Computed values

Q: What does DFT-r2SCAN give for GaZn2RuSr (space group P4/mmm, #123)?
A: The unscreened intraband plasma energy is 4.19 eV, the smallest principal Drude plasma energy ħω_p is 3.80 eV, the lowest plasmon frequency is 12.36 eV, the interband absorption onset energy is 0.60 eV, the α_s (opaque sample) is 59 % and the visible light transmittance of a 10 nm film is 42 %.

Task: estimate the DFT-r2SCAN result for SnCsF3 (space group Pnma, #62).
Answer: modulus of rigidity 8.8 GPa, modulus of elasticity 22.5 GPa, Poisson's ratio 0.28, volumetric mass density 4.58 g/cm3, incompressibility K 13.7 GPa and universal elastic anisotropy (A_U) 2.0

Q: What does DFT-r2SCAN give for La3In2Al (space group P-3m1)?
A: The modulus of rigidity is 24.9 GPa, the modulus of elasticity is 64.3 GPa, the Poisson's ratio is 0.29, the volumetric mass density is 6.22 g/cm3, the incompressibility K is 51.8 GPa and the universal elastic anisotropy (A_U) is 2.9.

Q: What does r2SCAN+rVV10 give for AgCs2Br7 (space group I4/mmm, #139)?
A: The m_n* parallel to the (001) plane is 0.14 m0 and the effective mass of electrons along the crystallographic c axis is 7.7 m0.

Q: What does DFT-r2SCAN give for Fe13Si2 (space group P-1, #2)?
A: The V/N is 12 Å3/atom.

Task: estimate the DFT-r2SCAN result for CaB4 (space group P4/mbm, #127).
Answer: bulk modulus K 149 GPa

Task: estimate the DFT-r2SCAN result for Rh2TiMg (space group P4/mmm, #123).
Answer: average interband ε₂ between 800 and 2500 nm 42

Task: estimate the r2SCAN+rVV10 result for ScMgYSe4 (space group Imma, #74).
Answer: a-axis hole mass m_h,a 0.73 m0, effective hole mass along the crystallographic c axis 0.93 m0 and hole effective mass along b 1.2 m0

Task: estimate the r2SCAN+rVV10 result for CaBr2·2H2O (space group C2/m, #12).
Answer: CBM effective mass 0.40 m0

Q: What does DFT-r2SCAN give for Al4GaIr (space group I41/amd, #141)?
A: The bulk modulus K is 104 GPa.

Task: estimate the r2SCAN+rVV10 result for SnU2K2Se6 (space group C2/m, #12).
Answer: site-projected magnetic moment of U 2.06 Bohr magnetons

Q: What does DFT-HSE06 give for Tc2Li3O6 (space group C2/m, #12)?
A: The calculated bandgap is 0.6 eV.